Calculations on a surface W atom (bonded to 10 W, and to 3 C and N of the adsorbate; level with the adsorbate-free surface's top heavy atom) beside intact adsorbed benzotriazole on W(110) (clean surface) (0.88 nm⁻² coverage) with r2SCAN ΔSCF on r2SCAN+rVV10 geometries (remark: its lab check passed, but had no case like this) yield a core-level W 4f7/2 binding energy (from the Fermi level, calibrated to one measured line) of 31.33 eV, a core-level W 4f7/2 binding-energy shift (relative to the substrate's own line) of -0.06 eV, an initial-state part of the W 4f7/2 shift (relative to the substrate's own line) of 0.04 eV and a final-state (screening) part of the W 4f7/2 shift (relative to the substrate's own line) of -0.10 eV.